rhombohedral zinc cadmium telluride ZnCd3Te4 in R3m, #160 | SevenNet-0 (machine-learned potential) | lowest zone-centre optic mode frequency (negative when imaginary) 23.96 cm⁻¹